Compound  Case  Theory  Remark  Length of the shortest adsorbate-to-surface Ta-Co bond [Å]
Ta(NtBu)(NEt2)3 adsorbed on bare Co(0001)  coverage 0.68 per nm², intact  rev-vdW-DF2  partly dissociated, with a bond stretched by over 18%  2.57